DFT results

According to r2SCAN+rVV10, KNb₂Cl₁₁ (P1̄) has a single-crystal elastic constant C11 of 25.1 GPa, a single-crystal elastic constant C12 of 4.4 GPa, a single-crystal elastic constant C13 of 10.5 GPa, a single-crystal elastic constant C22 of 23.6 GPa, a single-crystal elastic constant C23 of 10.2 GPa and a single-crystal elastic constant C33 of 22.1 GPa.
According to r2SCAN, Mg₂RuZn₃ (R3̄m) has an unscreened free-electron (Drude) plasma energy of 3.58 eV, a minimum unscreened plasma energy over polarizations of 3.45 eV, a lowest plasmon energy of 14.70 eV, a percentage of solar radiation absorbed by an opaque slab of 46 %, a luminous transmittance of a 10 nm thick film of 24 % and a bandwidth of hyperbolic dispersion of 0.00 eV.
According to r2SCAN+rVV10, C₇H₈S (P2₁/c) has an E_f of -0.04 eV atom⁻¹.
According to r2SCAN+rVV10, monoclinic KPb₂Br₅ has an occupied Br 4p band center relative to the valence band maximum of -1.55 eV.
At the r2SCAN level, Y₅Co₅Ga (Cmcm) shows a Fermi-level DOS projected onto Y 4d orbitals (per eV per Y atom) of 0.53, a Fermi-level DOS projected onto Co 3d orbitals (per eV per Co atom) of 0.49, a Fermi-level DOS projected onto Ga 4s orbitals (per eV per Ga atom) of 0.017 and a Fermi-level DOS projected onto Ga 4p orbitals (per eV per Ga atom) of 0.48.
According to r2SCAN, Zr₁₀CrSb₅ (I422) has a ⟨q_Bader⟩(Zr) of 0.95 e, a ⟨q_Bader⟩(Cr) of -0.90 e and a ⟨q_Bader⟩(Sb) of -1.73 e.
At the GW (G0W0 from r2SCAN) level, BaSbF₇ (P1̄) shows a theoretical minimum vertical gap between the valence and conduction bands of 8.02 eV, a VBM quasiparticle weight Z of 0.80, a CBM quasiparticle weight Z of 0.87, a theoretical band gap with SOC of 8.02 eV and a theoretical direct band gap with SOC of 8.02 eV.
According to r2SCAN, rubidium dichromate (C2/c) has a single-crystal elastic constant C46 of -2.7 GPa.
At the HSE06 level, NH4H2PO4 (P212121) shows a theoretical minimum vertical gap between the valence and conduction bands of 7.28 eV and a theoretical band gap with SOC of 7.16 eV. Experimentally, NH4H2PO4 (I-42d) has an optical gap of 6.8 eV (approximate one-photon absorption edge).
At the r2SCAN+rVV10 level, C11H13N3O3 (P21) shows an E_f of -0.21 eV atom⁻¹.
According to r2SCAN+rVV10, silver telluride (P42₁2) has a Re ε_r at 633 nm wavelength of 15 and an imaginary permittivity ε″ at 633 nm of 5.8.
According to r2SCAN+rVV10, Na3Ba3Bi2As (P-62m) has a per-atom electron population of the occupied As(4s) states of 1.8, an occupied As 4s band center relative to the valence band maximum of -9.35 eV, a per-atom electron population of the occupied As(4p) states of 4.8 and an occupied As 4p band center relative to the valence band maximum of -1.30 eV.
According to r2SCAN+U, Gd₃FeO₆ (Cmc2₁) has a theoretical derivative of the smallest direct gap with respect to ln V of 1.57 eV, a volume dependence of the magnetic moment, ∂ln m/∂ln V of 0.03 and a bulk modulus (K) of 142 GPa.
At the r2SCAN+rVV10 level, Sn₃TeS₈ (R3̄m) shows a m*_DOS (electrons) of 0.71 m_0, a conduction-band effective DOS at 300 K of 1.5e+19 per cm³, an energy difference between the first and second conduction bands of 0.00 eV, an effective mass (holes) of 0.87 m_0, a m_dh* of 3.7 m_0 and an effective density of states in the valence band at 300 K of 1.8e+20 per cm³.
At the r2SCAN level, rutile-type osmium dioxide shows an unscreened free-electron (Drude) plasma energy of 3.44 eV, a minimum unscreened plasma energy over polarizations of 3.20 eV, a lowest plasmon energy of 2.63 eV, an above-plasmon transparency window width of 0.77 eV, a quasi-static Q_LSPR (−ε_1/ε_2) at 633 nm of 2.1 and a percentage of solar radiation absorbed by an opaque slab of 39 %.
At the r2SCAN shifted to the HSE06 gap level, CaCu₂O₃ (Pmmn) shows a theoretical offset of the absorption onset above the band gap of 0.22 eV, a direct-transition absorption onset at α = 10 × 10⁴ cm⁻¹ of 3.52 eV, a direct absorption coefficient at 589 nm of 0.00 per μm and an ideal solar cell efficiency η (thickness L = 0.5 μm, direct absorption) of 1.2 %.
According to r2SCAN, Ti₂PdSi₂ (P4/mbm) has an average volume of titanium atoms by Bader partitioning of 10.4 Å³, an average volume of palladium atoms by Bader partitioning of 20.0 Å³ and an average volume of silicon atoms by Bader partitioning of 16.4 Å³.
According to r2SCAN, EuPd₂Si₂ (I4/mmm) has an unscreened free-electron (Drude) plasma energy of 4.10 eV, a minimum unscreened plasma energy over polarizations of 3.95 eV, a lowest plasmon energy of 15.04 eV, a quasi-static Q_LSPR (−ε_1/ε_2) at 633 nm of 0.99, a percentage of solar radiation absorbed by an opaque slab of 37 % and a luminous transmittance of a 10 nm thick film of 49 %.
At the HSE06 level, C₂₆H₄₆Si₂ (P1̄) shows a theoretical minimum vertical gap between the valence and conduction bands of 6.27 eV and a theoretical band gap with SOC of 6.25 eV.
According to r2SCAN, stillwellite-type lanthanum borogermanate (P3₁) has a magnitude of C_Q(Ge) of 48.9 MHz, a highest-frequency Ge NQR line of 7.59 MHz, a V_zz(B) of 0.50 ×10²¹ V/m², an electric field gradient asymmetry η at the boron nucleus of 0.86, a magnitude of C_Q(B) of 0.493 MHz and a highest-frequency B NQR line of 0.276 MHz.
According to r2SCAN, Hf₂Ru₅GaB₂ (P4/mbm) has an interband contribution to ε_2 at 0.5 eV of 52, an interband contribution to ε_2 at 0.75 eV of 33, an interband contribution to ε_2 at 1 eV of 23, an interband contribution to ε_2 at 1.25 eV of 20, an interband contribution to ε_2 at 1.5 eV of 16 and an interband contribution to ε_2 at 2 eV of 15.
According to r2SCAN, BaNpO₃ (Pm3̄m) has an energy separation to the next valence band of the same spin of 0.15 eV.
At the r2SCAN+rVV10 level, (H₃O)(HF)F (P2₁/c) shows a single-crystal elastic constant C11 of 19.9 GPa, a single-crystal elastic constant C12 of 14.6 GPa, a single-crystal elastic constant C13 of 11.5 GPa, a single-crystal elastic constant C22 of 32.4 GPa, a single-crystal elastic constant C23 of 18.5 GPa and a single-crystal elastic constant C33 of 32.7 GPa.
According to HSE06, C₁₀H₁₄O₂ (P2₁/c) has a theoretical minimum vertical gap between the valence and conduction bands of 4.40 eV and a theoretical band gap with SOC of 4.40 eV.